{"formula": "Ta2Mo2CoIrRh2", "sg": "Pmmm", "case": "1 + 1 superlattice", "xc": "r²SCAN", "volume [Å³ per atom]": 14.7}
{"formula": "PtAuNiGa", "sg": "P4/mmm", "case": "2 + 2 superlattice", "xc": "PBEsol+SOC", "remark": "doubtful", "density of states within about 0.4 eV of the Fermi level [states/eV per atom]": 0.715}